First-principles data

1. FeAs2O6 (P-31m): r²SCAN+U (remark: without scattering by spins) BTE-calculated LTC along the a axis at 300 K using r2SCAN+U 22.00 W/(m K), lattice contribution to the thermal conductivity along b at 300 K (Peierls–Boltzmann equation, r2SCAN with a Hubbard U correction) 20.67 W/(m K), lattice thermal conductivity along the c axis at 300 K (BTE, r2SCAN+U) 9.29 W/(m K), maximum directional κ_L at 300 K from the r2SCAN+U phonon Boltzmann transport equation 22.00 W/(m K), orientation-averaged κ_ph at 300 K with all elements monoisotopic (Boltzmann transport, r2SCAN with a Hubbard U correction) 17.37 W/(m K)
2. LaCrPO6 (No. 9): r²SCAN+U (remark: without scattering by spins) BTE-calculated LTC along the a axis at 300 K using r2SCAN+U 4.71 W/(m K), lattice contribution to the thermal conductivity along b at 300 K (Peierls–Boltzmann equation, r2SCAN with a Hubbard U correction) 4.21 W/(m K), lattice thermal conductivity along the c axis at 300 K (BTE, r2SCAN+U) 2.91 W/(m K), maximum directional κ_L at 300 K from the r2SCAN+U phonon Boltzmann transport equation 4.72 W/(m K), orientation-averaged κ_ph at 300 K with all elements monoisotopic (Boltzmann transport, r2SCAN with a Hubbard U correction) 3.95 W/(m K)
3. Ag2Cu2O3 (No. 141): r²SCAN+U (remark: without scattering by spins) BTE-calculated LTC along the a axis at 300 K using r2SCAN+U 6.44 W/(m K), lattice contribution to the thermal conductivity along b at 300 K (Peierls–Boltzmann equation, r2SCAN with a Hubbard U correction) 6.44 W/(m K), lattice thermal conductivity along the c axis at 300 K (BTE, r2SCAN+U) 4.92 W/(m K), maximum directional κ_L at 300 K from the r2SCAN+U phonon Boltzmann transport equation 6.44 W/(m K), orientation-averaged κ_ph at 300 K with all elements monoisotopic (Boltzmann transport, r2SCAN with a Hubbard U correction) 6.00 W/(m K)
4. ilmenite-type MnSnO3: r²SCAN+U (remark: without scattering by spins) BTE-calculated LTC along the a axis at 300 K using r2SCAN+U 9.36 W/(m K), lattice contribution to the thermal conductivity along b at 300 K (Peierls–Boltzmann equation, r2SCAN with a Hubbard U correction) 9.36 W/(m K), lattice thermal conductivity along the c axis at 300 K (BTE, r2SCAN+U) 7.04 W/(m K), maximum directional κ_L at 300 K from the r2SCAN+U phonon Boltzmann transport equation 9.36 W/(m K), orientation-averaged κ_ph at 300 K with all elements monoisotopic (Boltzmann transport, r2SCAN with a Hubbard U correction) 8.66 W/(m K)
5. Y2CuGe4O12 (No. 2): r²SCAN+U (remark: without scattering by spins) BTE-calculated LTC along the a axis at 300 K using r2SCAN+U 3.77 W/(m K), lattice contribution to the thermal conductivity along b at 300 K (Peierls–Boltzmann equation, r2SCAN with a Hubbard U correction) 3.63 W/(m K), lattice thermal conductivity along the c axis at 300 K (BTE, r2SCAN+U) 3.61 W/(m K), maximum directional κ_L at 300 K from the r2SCAN+U phonon Boltzmann transport equation 4.52 W/(m K), orientation-averaged κ_ph at 300 K with all elements monoisotopic (Boltzmann transport, r2SCAN with a Hubbard U correction) 3.87 W/(m K)
6. Fe2GeO5 (No. 2): r²SCAN+U (remark: without scattering by spins) BTE-calculated LTC along the a axis at 300 K using r2SCAN+U 9.04 W/(m K), lattice contribution to the thermal conductivity along b at 300 K (Peierls–Boltzmann equation, r2SCAN with a Hubbard U correction) 7.31 W/(m K), lattice thermal conductivity along the c axis at 300 K (BTE, r2SCAN+U) 8.65 W/(m K), maximum directional κ_L at 300 K from the r2SCAN+U phonon Boltzmann transport equation 9.95 W/(m K), orientation-averaged κ_ph at 300 K with all elements monoisotopic (Boltzmann transport, r2SCAN with a Hubbard U correction) 8.33 W/(m K)
7. CrP2O7 (No. 4): r²SCAN+U (remark: without scattering by spins) BTE-calculated LTC along the a axis at 300 K using r2SCAN+U 5.79 W/(m K), lattice contribution to the thermal conductivity along b at 300 K (Peierls–Boltzmann equation, r2SCAN with a Hubbard U correction) 3.06 W/(m K), lattice thermal conductivity along the c axis at 300 K (BTE, r2SCAN+U) 4.00 W/(m K), maximum directional κ_L at 300 K from the r2SCAN+U phonon Boltzmann transport equation 5.99 W/(m K), orientation-averaged κ_ph at 300 K with all elements monoisotopic (Boltzmann transport, r2SCAN with a Hubbard U correction) 4.10 W/(m K)
8. KNiIO6 (No. 149): r²SCAN+U BTE-calculated LTC along the a axis at 300 K using r2SCAN+U 12.72 W/(m K), lattice contribution to the thermal conductivity along b at 300 K (Peierls–Boltzmann equation, r2SCAN with a Hubbard U correction) 12.72 W/(m K), lattice thermal conductivity along the c axis at 300 K (BTE, r2SCAN+U) 1.58 W/(m K), maximum directional κ_L at 300 K from the r2SCAN+U phonon Boltzmann transport equation 12.72 W/(m K), phonon mean free path at 50% cumulative lattice thermal conductivity at 300 K (BTE, r2SCAN+U) 24.7 nm, orientation-averaged κ_ph at 300 K with all elements monoisotopic (Boltzmann transport, r2SCAN with a Hubbard U correction) 9.12 W/(m K)
9. Na5Co3F12 (P-62m): r²SCAN+U (remark: without scattering by electrons or spins; metallic, and in good metals electrons carry most of the heat; the lattice part leaves out scattering by electrons, so may be too high) BTE-calculated LTC along the a axis at 300 K using r2SCAN+U 1.34 W/(m K), lattice contribution to the thermal conductivity along b at 300 K (Peierls–Boltzmann equation, r2SCAN with a Hubbard U correction) 1.34 W/(m K), lattice thermal conductivity along the c axis at 300 K (BTE, r2SCAN+U) 3.39 W/(m K), maximum directional κ_L at 300 K from the r2SCAN+U phonon Boltzmann transport equation 3.39 W/(m K), orientation-averaged κ_ph at 300 K with all elements monoisotopic (Boltzmann transport, r2SCAN with a Hubbard U correction) 2.03 W/(m K)
10. PbCu2O2 (C2/c): r²SCAN+U BTE-calculated LTC along the a axis at 300 K using r2SCAN+U 3.10 W/(m K), lattice contribution to the thermal conductivity along b at 300 K (Peierls–Boltzmann equation, r2SCAN with a Hubbard U correction) 2.39 W/(m K), lattice thermal conductivity along the c axis at 300 K (BTE, r2SCAN+U) 3.06 W/(m K), maximum directional κ_L at 300 K from the r2SCAN+U phonon Boltzmann transport equation 3.21 W/(m K), phonon mean free path at 50% cumulative lattice thermal conductivity at 300 K (BTE, r2SCAN+U) 20.2 nm, orientation-averaged κ_ph at 300 K with all elements monoisotopic (Boltzmann transport, r2SCAN with a Hubbard U correction) 2.68 W/(m K)
11. VWO5 (No. 85): r²SCAN+U+rVV10 (remark: without scattering by spins) BTE-calculated LTC along the a axis at 300 K using r2SCAN+U 6.58 W/(m K), lattice contribution to the thermal conductivity along b at 300 K (Peierls–Boltzmann equation, r2SCAN with a Hubbard U correction) 6.58 W/(m K), lattice thermal conductivity along the c axis at 300 K (BTE, r2SCAN+U) 2.51 W/(m K), orientation-averaged κ_ph at 300 K with all elements monoisotopic (Boltzmann transport, r2SCAN with a Hubbard U correction) 5.25 W/(m K), phonon thermal conductivity at 300 K in the direction of best heat conduction, from r2SCAN+U with van der Waals interactions 6.58 W/(m K)
12. CaMg6MnO8 (No. 123): r²SCAN+U (remark: without scattering by spins) BTE-calculated LTC along the a axis at 300 K using r2SCAN+U 14.47 W/(m K), lattice contribution to the thermal conductivity along b at 300 K (Peierls–Boltzmann equation, r2SCAN with a Hubbard U correction) 14.47 W/(m K), lattice thermal conductivity along the c axis at 300 K (BTE, r2SCAN+U) 13.99 W/(m K), maximum directional κ_L at 300 K from the r2SCAN+U phonon Boltzmann transport equation 14.47 W/(m K), orientation-averaged κ_ph at 300 K with all elements monoisotopic (Boltzmann transport, r2SCAN with a Hubbard U correction) 14.47 W/(m K)
13. Cu2O3 (R-3c): r²SCAN+U (remark: without scattering by spins) BTE-calculated LTC along the a axis at 300 K using r2SCAN+U 30.66 W/(m K), lattice contribution to the thermal conductivity along b at 300 K (Peierls–Boltzmann equation, r2SCAN with a Hubbard U correction) 30.66 W/(m K), lattice thermal conductivity along the c axis at 300 K (BTE, r2SCAN+U) 35.28 W/(m K), maximum directional κ_L at 300 K from the r2SCAN+U phonon Boltzmann transport equation 35.28 W/(m K), orientation-averaged κ_ph at 300 K with all elements monoisotopic (Boltzmann transport, r2SCAN with a Hubbard U correction) 32.75 W/(m K)
14. Ca2MnSbO6 (No. 11): r²SCAN+U (remark: without scattering by spins) BTE-calculated LTC along the a axis at 300 K using r2SCAN+U 4.45 W/(m K), lattice contribution to the thermal conductivity along b at 300 K (Peierls–Boltzmann equation, r2SCAN with a Hubbard U correction) 5.58 W/(m K), lattice thermal conductivity along the c axis at 300 K (BTE, r2SCAN+U) 4.39 W/(m K), maximum directional κ_L at 300 K from the r2SCAN+U phonon Boltzmann transport equation 5.58 W/(m K), orientation-averaged κ_ph at 300 K with all elements monoisotopic (Boltzmann transport, r2SCAN with a Hubbard U correction) 4.85 W/(m K)
15. YMn2O5 (No. 55): r²SCAN+U (remark: without scattering by spins) BTE-calculated LTC along the a axis at 300 K using r2SCAN+U 8.01 W/(m K), lattice contribution to the thermal conductivity along b at 300 K (Peierls–Boltzmann equation, r2SCAN with a Hubbard U correction) 11.02 W/(m K), lattice thermal conductivity along the c axis at 300 K (BTE, r2SCAN+U) 13.73 W/(m K), maximum directional κ_L at 300 K from the r2SCAN+U phonon Boltzmann transport equation 13.73 W/(m K), orientation-averaged κ_ph at 300 K with all elements monoisotopic (Boltzmann transport, r2SCAN with a Hubbard U correction) 10.96 W/(m K)
16. CuMnO2 (C2/m): r²SCAN+U (remark: without scattering by spins) BTE-calculated LTC along the a axis at 300 K using r2SCAN+U 10.46 W/(m K), lattice contribution to the thermal conductivity along b at 300 K (Peierls–Boltzmann equation, r2SCAN with a Hubbard U correction) 29.48 W/(m K), lattice thermal conductivity along the c axis at 300 K (BTE, r2SCAN+U) 30.52 W/(m K), maximum directional κ_L at 300 K from the r2SCAN+U phonon Boltzmann transport equation 31.20 W/(m K), orientation-averaged κ_ph at 300 K with all elements monoisotopic (Boltzmann transport, r2SCAN with a Hubbard U correction) 23.89 W/(m K)
17. LiMnVO4 (Cmcm): r²SCAN+U (remark: without scattering by spins) BTE-calculated LTC along the a axis at 300 K using r2SCAN+U 6.08 W/(m K), lattice contribution to the thermal conductivity along b at 300 K (Peierls–Boltzmann equation, r2SCAN with a Hubbard U correction) 5.54 W/(m K), lattice thermal conductivity along the c axis at 300 K (BTE, r2SCAN+U) 6.96 W/(m K), maximum directional κ_L at 300 K from the r2SCAN+U phonon Boltzmann transport equation 6.96 W/(m K), orientation-averaged κ_ph at 300 K with all elements monoisotopic (Boltzmann transport, r2SCAN with a Hubbard U correction) 6.20 W/(m K)
18. Cu5O2(AsO4)2 (No. 2): r²SCAN+U (remark: without scattering by spins) BTE-calculated LTC along the a axis at 300 K using r2SCAN+U 3.56 W/(m K), lattice contribution to the thermal conductivity along b at 300 K (Peierls–Boltzmann equation, r2SCAN with a Hubbard U correction) 2.54 W/(m K), lattice thermal conductivity along the c axis at 300 K (BTE, r2SCAN+U) 2.61 W/(m K), maximum directional κ_L at 300 K from the r2SCAN+U phonon Boltzmann transport equation 4.14 W/(m K), orientation-averaged κ_ph at 300 K with all elements monoisotopic (Boltzmann transport, r2SCAN with a Hubbard U correction) 2.78 W/(m K)
19. BaNd2NiO5 (Immm): r²SCAN+U (remark: without scattering by spins) BTE-calculated LTC along the a axis at 300 K using r2SCAN+U 3.03 W/(m K), lattice contribution to the thermal conductivity along b at 300 K (Peierls–Boltzmann equation, r2SCAN with a Hubbard U correction) 1.80 W/(m K), lattice thermal conductivity along the c axis at 300 K (BTE, r2SCAN+U) 1.41 W/(m K), maximum directional κ_L at 300 K from the r2SCAN+U phonon Boltzmann transport equation 3.03 W/(m K), orientation-averaged κ_ph at 300 K with all elements monoisotopic (Boltzmann transport, r2SCAN with a Hubbard U correction) 2.09 W/(m K)
20. Ni4(PO4)3 (No. 122): r²SCAN+U (remark: without scattering by electrons or spins; metallic, and in good metals electrons carry most of the heat; the lattice part leaves out scattering by electrons, so may be too high) BTE-calculated LTC along the a axis at 300 K using r2SCAN+U 7.17 W/(m K), lattice contribution to the thermal conductivity along b at 300 K (Peierls–Boltzmann equation, r2SCAN with a Hubbard U correction) 7.17 W/(m K), lattice thermal conductivity along the c axis at 300 K (BTE, r2SCAN+U) 4.56 W/(m K), maximum directional κ_L at 300 K from the r2SCAN+U phonon Boltzmann transport equation 7.17 W/(m K), orientation-averaged κ_ph at 300 K with all elements monoisotopic (Boltzmann transport, r2SCAN with a Hubbard U correction) 6.34 W/(m K)
21. Dy2MnPdO6 (P21/c): r²SCAN+U (remark: without scattering by spins) BTE-calculated LTC along the a axis at 300 K using r2SCAN+U 4.73 W/(m K), lattice contribution to the thermal conductivity along b at 300 K (Peierls–Boltzmann equation, r2SCAN with a Hubbard U correction) 5.19 W/(m K), lattice thermal conductivity along the c axis at 300 K (BTE, r2SCAN+U) 4.01 W/(m K), maximum directional κ_L at 300 K from the r2SCAN+U phonon Boltzmann transport equation 5.19 W/(m K), orientation-averaged κ_ph at 300 K with all elements monoisotopic (Boltzmann transport, r2SCAN with a Hubbard U correction) 4.63 W/(m K)
22. Gd2W4O15 (No. 14): r²SCAN+U (remark: without scattering by spins) BTE-calculated LTC along the a axis at 300 K using r2SCAN+U 1.19 W/(m K), lattice contribution to the thermal conductivity along b at 300 K (Peierls–Boltzmann equation, r2SCAN with a Hubbard U correction) 1.06 W/(m K), lattice thermal conductivity along the c axis at 300 K (BTE, r2SCAN+U) 0.81 W/(m K), maximum directional κ_L at 300 K from the r2SCAN+U phonon Boltzmann transport equation 1.19 W/(m K), orientation-averaged κ_ph at 300 K with all elements monoisotopic (Boltzmann transport, r2SCAN with a Hubbard U correction) 1.01 W/(m K)
23. orthorhombic Ni3(AsO4)2: r²SCAN+U+rVV10 (remark: without scattering by spins) BTE-calculated LTC along the a axis at 300 K using r2SCAN+U 16.70 W/(m K), lattice contribution to the thermal conductivity along b at 300 K (Peierls–Boltzmann equation, r2SCAN with a Hubbard U correction) 14.42 W/(m K), lattice thermal conductivity along the c axis at 300 K (BTE, r2SCAN+U) 18.27 W/(m K), orientation-averaged κ_ph at 300 K with all elements monoisotopic (Boltzmann transport, r2SCAN with a Hubbard U correction) 16.64 W/(m K), maximum directional κ_L at 300 K from the r2SCAN+U phonon Boltzmann transport equation 18.27 W/(m K)
24. beta′-MoO3: r²SCAN+U BTE-calculated LTC along the a axis at 300 K using r2SCAN+U 7.52 W/(m K), lattice contribution to the thermal conductivity along b at 300 K (Peierls–Boltzmann equation, r2SCAN with a Hubbard U correction) 3.47 W/(m K), lattice thermal conductivity along the c axis at 300 K (BTE, r2SCAN+U) 4.97 W/(m K), maximum directional κ_L at 300 K from the r2SCAN+U phonon Boltzmann transport equation 7.52 W/(m K), phonon mean free path at 50% cumulative lattice thermal conductivity at 300 K (BTE, r2SCAN+U) 9.1 nm, orientation-averaged κ_ph at 300 K with all elements monoisotopic (Boltzmann transport, r2SCAN with a Hubbard U correction) 4.73 W/(m K)
25. Sr2VCl6 (No. 12): r²SCAN+U+rVV10 (remark: without scattering by spins) BTE-calculated LTC along the a axis at 300 K using r2SCAN+U 2.32 W/(m K), lattice contribution to the thermal conductivity along b at 300 K (Peierls–Boltzmann equation, r2SCAN with a Hubbard U correction) 3.79 W/(m K), lattice thermal conductivity along the c axis at 300 K (BTE, r2SCAN+U) 2.10 W/(m K), orientation-averaged κ_ph at 300 K with all elements monoisotopic (Boltzmann transport, r2SCAN with a Hubbard U correction) 2.75 W/(m K), phonon thermal conductivity at 300 K in the direction of best heat conduction, from r2SCAN+U with van der Waals interactions 3.8 W/(m K)
26. Mg3Mn2O7 (No. 36): r²SCAN+U (remark: without scattering by spins) BTE-calculated LTC along the a axis at 300 K using r2SCAN+U 6.09 W/(m K), lattice contribution to the thermal conductivity along b at 300 K (Peierls–Boltzmann equation, r2SCAN with a Hubbard U correction) 5.97 W/(m K), lattice thermal conductivity along the c axis at 300 K (BTE, r2SCAN+U) 6.96 W/(m K), maximum directional κ_L at 300 K from the r2SCAN+U phonon Boltzmann transport equation 6.96 W/(m K), orientation-averaged κ_ph at 300 K with all elements monoisotopic (Boltzmann transport, r2SCAN with a Hubbard U correction) 6.37 W/(m K)
27. Mg2MnSbO6 (No. 1): r²SCAN+U (remark: without scattering by spins) BTE-calculated LTC along the a axis at 300 K using r2SCAN+U 12.20 W/(m K), lattice contribution to the thermal conductivity along b at 300 K (Peierls–Boltzmann equation, r2SCAN with a Hubbard U correction) 11.40 W/(m K), lattice thermal conductivity along the c axis at 300 K (BTE, r2SCAN+U) 12.87 W/(m K), maximum directional κ_L at 300 K from the r2SCAN+U phonon Boltzmann transport equation 12.93 W/(m K), orientation-averaged κ_ph at 300 K with all elements monoisotopic (Boltzmann transport, r2SCAN with a Hubbard U correction) 11.62 W/(m K)
28. NiGeO3 (No. 148): r²SCAN+U (remark: without scattering by spins) BTE-calculated LTC along the a axis at 300 K using r2SCAN+U 18.88 W/(m K), lattice contribution to the thermal conductivity along b at 300 K (Peierls–Boltzmann equation, r2SCAN with a Hubbard U correction) 18.88 W/(m K), lattice thermal conductivity along the c axis at 300 K (BTE, r2SCAN+U) 16.77 W/(m K), maximum directional κ_L at 300 K from the r2SCAN+U phonon Boltzmann transport equation 18.88 W/(m K), orientation-averaged κ_ph at 300 K with all elements monoisotopic (Boltzmann transport, r2SCAN with a Hubbard U correction) 18.61 W/(m K)
29. CsCrV2O7 (No. 13): r²SCAN+U (remark: without scattering by spins) BTE-calculated LTC along the a axis at 300 K using r2SCAN+U 1.50 W/(m K), lattice contribution to the thermal conductivity along b at 300 K (Peierls–Boltzmann equation, r2SCAN with a Hubbard U correction) 4.17 W/(m K), lattice thermal conductivity along the c axis at 300 K (BTE, r2SCAN+U) 5.46 W/(m K), maximum directional κ_L at 300 K from the r2SCAN+U phonon Boltzmann transport equation 5.46 W/(m K), orientation-averaged κ_ph at 300 K with all elements monoisotopic (Boltzmann transport, r2SCAN with a Hubbard U correction) 3.67 W/(m K)
30. Sr2Mn2O5 (Pbam): r²SCAN+U (remark: without scattering by spins) BTE-calculated LTC along the a axis at 300 K using r2SCAN+U 4.52 W/(m K), lattice contribution to the thermal conductivity along b at 300 K (Peierls–Boltzmann equation, r2SCAN with a Hubbard U correction) 4.18 W/(m K), lattice thermal conductivity along the c axis at 300 K (BTE, r2SCAN+U) 6.35 W/(m K), maximum directional κ_L at 300 K from the r2SCAN+U phonon Boltzmann transport equation 6.35 W/(m K), orientation-averaged κ_ph at 300 K with all elements monoisotopic (Boltzmann transport, r2SCAN with a Hubbard U correction) 5.04 W/(m K)
31. Fe2Ga2Sb2O9 (No. 55): r²SCAN+U (remark: without scattering by spins) BTE-calculated LTC along the a axis at 300 K using r2SCAN+U 3.61 W/(m K), lattice contribution to the thermal conductivity along b at 300 K (Peierls–Boltzmann equation, r2SCAN with a Hubbard U correction) 3.81 W/(m K), lattice thermal conductivity along the c axis at 300 K (BTE, r2SCAN+U) 4.59 W/(m K), maximum directional κ_L at 300 K from the r2SCAN+U phonon Boltzmann transport equation 4.59 W/(m K), orientation-averaged κ_ph at 300 K with all elements monoisotopic (Boltzmann transport, r2SCAN with a Hubbard U correction) 4.03 W/(m K)
32. MgScTi(PO4)3 (No. 161): r²SCAN+U BTE-calculated LTC along the a axis at 300 K using r2SCAN+U 2.39 W/(m K), lattice contribution to the thermal conductivity along b at 300 K (Peierls–Boltzmann equation, r2SCAN with a Hubbard U correction) 2.39 W/(m K), lattice thermal conductivity along the c axis at 300 K (BTE, r2SCAN+U) 2.16 W/(m K), maximum directional κ_L at 300 K from the r2SCAN+U phonon Boltzmann transport equation 2.39 W/(m K), phonon mean free path at 50% cumulative lattice thermal conductivity at 300 K (BTE, r2SCAN+U) 19.6 nm, orientation-averaged κ_ph at 300 K with all elements monoisotopic (Boltzmann transport, r2SCAN with a Hubbard U correction) 2.31 W/(m K)